{"formula": "GaN(0001) with Cl at three quarters of a monolayer relative to the top Ga layer", "case": "reaction Ga* + Cl* + C2H6(g) → Ga(C2H5)* + HCl(g) at a top Ga atom (originally bonded to 3 N and 2 Cl), 1.05 nm² cell", "xc": "RPBE//r2SCAN+rVV10", "remark": "not checked against measurements; the polar slab has an unscreened field", "energy change on ligand uptake [eV]": 1.77}
{"formula": "α-cristobalite SiO2(101) with 4.9 single silanols per nm²", "case": "C atom (in C5H14OSbSeSi; bonded to 3 H and Si; one of 3 alike) of the adsorbed product of the step O-Sb(OEt)2* + Se(SiMe3)2 → O-Sb(OEt)(Se(SiMe3))* + SiMe3(OEt) (earlier: Sb(OEt)3 binds at O-H and loses OEt as EtOH), coverage 0.61 per nm²", "xc": "HSE06 ΔSCF on r2SCAN+rVV10 geometries", "remark": "its lab check passed, but had no case like this; the product may have lower forms; less sure, as electrons probably drifted into a level that the hole pulls down", "C 1s binding energy (referenced to the vacuum level of the adsorbate-free surface, calibrated to one measured line) [eV]": 289.83}
{"formula": "wurtzite AlN", "case": "Ca–Zr complex (Ca_Al–Zr_Al), charge -1, spin 1/2, about Cs symmetry, nucleus: Al with 4 N at 1.84 to 1.90 Å, 3.21 Å from the atom with the most spin, mean of 2 alike", "xc": "PBEsol on HSE06 geometries", "remark": "the isotropic part lacks core polarization", "isotropic ²⁷Al HFCC [MHz]": 43.1, "²⁷Al dipolar hyperfine coupling b (A_∥ = a_iso + 2b) [MHz]": 1.76}
{"formula": "defect complex of W_Zn and H near the interface of amorphous HfO2 on amorphous InGaZn4O7", "case": "0.3 Å into the amorphous HfO2 from interface 1", "xc": "HSE06", "remark": "one site in one model; one charge is only metastable; the glass itself may hold the carrier; the passivant doesn't stay bonded at the defect; includes a wider rearrangement of the stack; this method missed its lab check", "defect level (+5/+4) above E_V of a-InGaZn4O7 [eV]": 2.80}
{"formula": "the gas-phase protolysis Ir(acac)(CO)2 + PH3 → Ir(PH2)(CO)2 + Hacac", "case": "Hacac: acetylacetone (enol), acac: acetylacetonate", "xc": "ωB97M-V//ωB97X-D3(BJ)", "remark": "this method missed its lab check on activation energies; the saddle lies below the separated products", "enthalpy barrier at 298 K with respect to the free reactants on the singlet potential energy surface [kJ mol⁻¹]": 64.7}
{"formula": "h-BN", "case": "Al–N complex (Al_B–N_B), at the measured lattice, charge +1, spin 1/2, about C1 symmetry, nucleus: N with 3 N at 1.34 to 1.40 Å, part of the defect and with the most spin", "xc": "PBEsol on HSE06 geometries", "¹⁴N isotropic hyperfine coupling constant [MHz]": 24.5, "dipolar hyperfine coupling T of ¹⁴N (A∥ = A_iso + 2T) [MHz]": 26.5, "quadrupolar coupling constant C_Q for nitrogen-14 [MHz]": -5.81, "spin density integrated over the atom's Voronoi cell [electrons]": 0.387}
{"formula": "diamond(111), with one H on each top C atom", "case": "recoil ejection of C from the surface, kick along the outward normal to the C atom, which has 4 C-C bonds to the surface and lies 1.59 Å below the highest atom, 0.88 nm² cell at 0 K, one trajectory after a recoil of 25.55 eV", "xc": "r2SCAN molecular dynamics", "force pulling the C atom back toward the surface at 2.73 fs [eV/Å]": 11.56, "force pulling the C atom back toward the surface at 5.81 fs [eV/Å]": 9.42, "force pulling the C atom back toward the surface at 8.79 fs [eV/Å]": 12.63, "force pulling the C atom back toward the surface at 13.24 fs [eV/Å]": 7.76, "force pulling the C atom back toward the surface at 18.89 fs [eV/Å]": 6.66, "force pulling the C atom back toward the surface at 27.67 fs [eV/Å]": 1.40}
{"formula": "amorphous Al2O3 surface with OH at an areal density of 7.2 nm⁻²", "case": "C atom (bonded to 2 H, O and C; one of 4 alike) of intact adsorbed Hf(OEt)4, coverage 0.45 per nm²", "xc": "PBEsol ΔSCF on r2SCAN+rVV10 geometries", "remark": "not checked against measurements; one small patch, and a learned potential made the glass; the surface is metastable, as it has a lower form; a bond of the surface opens", "core-level C 1s binding-energy shift (relative to C bonded to 2 H, O and C in gaseous Hf(OEt)4) [eV]": -1.01}
{"formula": "monoclinic HfO2", "case": "Ta–Zr complex (Ta_Hf–Zr_Hf), charge -1, spin 1, about C1 symmetry, nucleus: Ta with 7 O at 2.10 to 2.26 Å, part of the defect and with the most spin", "xc": "HSE06", "remark": "transition-metal guests' couplings missed their lab check; much of the isotropic part may be the PAW potential's error; the PAW potential made test molecules' isotropic parts too large; the orbital term is left out, and may be large; the isotropic part lacks core polarization; in a test radical the isotropic part was over 25% off the all-electron value", "¹⁸¹Ta isotropic hyperfine constant a [MHz]": -420}
{"formula": "non-crystalline In–Ga–Zn oxide with [In]:[Ga]:[Zn] = 1:1:4", "case": "In atom (bonded to 5 O; to 6 O without the defect; 3.86 Å from the defect) at an O vacancy holding one H (charge -1; as H on metal; the missing O was bonded to 1 In and 2 Zn; nearest metals Zn at 1.6 Å, Zn at 1.8 Å, In at 1.8 Å, Zn at 2.8 Å and In at 2.9 Å)", "xc": "LAK on r2SCAN geometries", "remark": "such values missed their lab check, which had only other elements; a learned potential made the glass; metals trap two of the electrons, and in HSE06 such forms are almost never as stable as charge +1", "¹¹⁵In quadrupolar coupling constant C_Q [MHz]": 166}
{"formula": "gas-phase ligand exchange between MoH2Cl2 and BH3 to form MoH3Cl and BH2Cl", "xc": "transition-state theory with Eckart tunneling on ωB97M-V//ωB97X-D3(BJ)", "remark": "not checked against measurements; in ωB97M-V at 300 °C it's limited by the products' separation, so only an upper bound; overstated, as the saddle lies below the reactants; the pair may be trapped as a complex", "log10 of the high-pressure-limit rate constant (cm³ molecule⁻¹ s⁻¹) at 100 °C": -16.1, "log10 of the high-pressure-limit rate constant (cm³ molecule⁻¹ s⁻¹) at 200 °C": -14.6, "log10 of the high-pressure-limit rate constant (cm³ molecule⁻¹ s⁻¹) at 300 °C": -13.6, "log10 of the high-pressure-limit rate constant (cm³ molecule⁻¹ s⁻¹) at 400 °C": -12.8}
{"formula": "borophosphosilicate glass with three B and two P to 14 Si (modelled as Si28B6P4O75)", "case": "reaction P-O + HBr → P-Br + H-O of one molecule with one P-O bond, at one 1.58 Å bond picked as typical, with the attacked P bonded to 4 O, and the leaving O to 1 B and 1 P at an angle of 140° to the bond", "xc": "PBE0-D3(BJ) on r2SCAN+rVV10 geometries", "remark": "the glass is a bond-switching model; the highest of 2 saddles", "calculated supercell bandgap at the Γ point in the transition state [eV]": 5.69}
{"formula": "non-crystalline In–Ga–Zn oxide with [In]:[Ga]:[Zn] = 5:1:3", "case": "O atom (bonded to 3 In; 2.87 Å from the defect) at interstitial H (charge -1; as H on metal; nearest metals In at 1.8 Å, In at 1.9 Å, Zn at 2.7 Å, Zn at 3.4 Å and In at 3.4 Å)", "xc": "r2SCAN", "remark": "not checked against measurements; a learned potential made the glass; usually not the lowest form at this charge; includes a lasting rearrangement of the glass; without the cell's charged background, about 0.2 eV higher per unit of positive charge; with the core hole its sign may differ", "ΔE_B(O 1s, initial state) with respect to the pristine-film O average [eV]": -0.59, "ΔE_B(O 1s, initial state) with respect to the same site in the defect-free cell [eV]": -0.06}
{"formula": "10-cation-layer free-standing slab of F-43m zinc blende ZnO bounded by (110) faces", "case": "indexed on a 4.5 × 4.5 × 4.5 Å cell, 2×2 cell, with 3 HF taken up on each face per 58 Å² cell", "xc": "r2SCAN+rVV10", "remark": "the same calculation in HSE06 missed its lab check; sensitive to the arrangement of H; the k-mesh can miss a band edge", "ionisation potential from the bulk valence band maximum averaged over the two faces [eV]": 6.48}
{"formula": "MgSe8Zn7", "sg": "F-43m", "case": "P at the Zn position, an ordered alloy, on the 24g site with 4 Se neighbours at a mean 2.46 Å", "xc": "G₀W₀@r2SCAN + r2SCAN relaxation energies", "remark": "a charge may not be stable; an unsure finite-size correction; the host's gap may be too narrow; not converged with the cell's size; not checked against measurements", "ε(3+/2+) − E_v [eV]": 0.48}
{"formula": "zircon-type HfO4Si", "case": "Si–Si complex (Si_Hf–Si_Hf), charge -1, spin 1/2, about C1 symmetry, nucleus: O with 2 Si at 1.66 to 1.67 Å and 1 Hf at 2.31 Å, 1.67 Å from the atom with the most spin", "xc": "r2SCAN on HSE06 geometries", "remark": "this charge is never the stable one; in a test radical the isotropic part was over 25% off the all-electron value", "isotropic ¹⁷O hyperfine constant A_iso [MHz]": -38.5, "anisotropic part b of the ¹⁷O hyperfine interaction (A∥ = a_iso + 2b) [MHz]": -6.34}
{"formula": "zinc-blende GaP", "case": "Cd–Zn complex (Cd_Ga–Zn_Ga), in its lowest form at each charge", "xc": "HSE06", "remark": "the pair may not be bound; not checked against measurements", "ε(-/2-) − E_v [eV]": 0.51, "linear pressure coefficient of ε(-1/-2) − E_VBM [meV/GPa]": 3, "linear pressure coefficient of E_CBM − ε(-1/-2) [meV/GPa]": -23}
{"formula": "adsorbed cyclic C(CH3)CH2CH2CHCH on the HfN(100) surface exposing both Hf and N", "xc": "RPBE//rev-vdW-DF2", "remark": "the same calculation in rev-vdW-DF2 missed its lab check", "energy of formation from CH4(g) and H2(g) [eV]": 6.33}
{"formula": "WSe2 (6 layers) in stacking configuration AbA→BcB→CaC→AbA→BcB→AbA", "case": "sites lettered from the bottom, anions in capitals", "xc": "HSE06 on r2SCAN+rVV10 geometries", "remark": "not checked against measurements", "contribution of layer 6 from the bottom to the valence band maximum [%]": 9, "energy of the conduction band bottom at 0.56 of the Γ-to-K line with the top-side vacuum level set to zero [eV]": -3.658, "layer-projected weight of the conduction band minimum (CBM) on layer 1 from the bottom [%]": 21, "layer-projected weight of the conduction band minimum (CBM) on layer 2 from the bottom [%]": 36, "layer-projected weight of the conduction band minimum (CBM) on layer 3 from the bottom [%]": 27, "layer-projected weight of the conduction band minimum (CBM) on layer 4 from the bottom [%]": 12}
{"formula": "Zn4SeS3", "sg": "P-43m", "case": "interstitial Pd, an ordered alloy", "xc": "HSE06", "distance between Pd and its nearest neighbor S in the +2 charge state [Å]": 2.63, "distance between Pd and its nearest neighbor Zn in the +1 charge state [Å]": 2.59, "distance between Pd and its nearest neighbor S in the 0 charge state [Å]": 2.45}
{"formula": "Ir(CH2CCH2) adsorbed on Si-terminated IrSi(011) (axes b < a < c) precovered with 16.5 Si per nm²", "case": "1.57 nm² cell", "xc": "rev-vdW-DF2", "remark": "the surface itself rearranges", "adsorbate net charge from Bader charge analysis [e]": -1.82, "ΔΦ_ads [eV]": -0.35, "highest-frequency harmonic mode of the adsorbate [cm⁻¹]": 3122}
{"formula": "reaction Ti(CH3C(CH3)O)* → Ti* + CH3C(CH3)O* on Si/Ti-terminated C54-TiSi2(131) (axes a < b < c)", "xc": "optB88-vdW//rev-vdW-DF2", "remark": "the same calculation in rev-vdW-DF2 missed its lab check", "energy barrier for the surface reaction from the adsorbed initial state [eV]": 1.33}
{"formula": "reaction of VCl4 with CH3OH to form V(CH3O)Cl3 and HCl in the gas phase", "xc": "transition-state theory with Eckart tunneling on ωB97M-V//ωB97X-D3(BJ)", "remark": "this method missed its lab check on rates", "log₁₀ reaction probability per collision (100 °C, high-pressure limit)": -6.5, "log₁₀ reaction probability per collision (200 °C, high-pressure limit)": -6.1, "log₁₀ reaction probability per collision (300 °C, high-pressure limit)": -5.7, "log₁₀ reaction probability per collision (400 °C, high-pressure limit)": -5.4}
{"formula": "non-crystalline In–Ga–Zn oxide with [In]:[Ga]:[Zn] = 10:1:1", "case": "O atom (bonded to 2 In and 1 Ga at 2.02 to 2.18 Å), defect-free, quenched sample 6", "xc": "LAK on r2SCAN geometries", "remark": "such values missed their lab check; a learned potential made the glass", "¹⁷O NMR quadrupolar coupling parameter C_Q [MHz]": 4.40}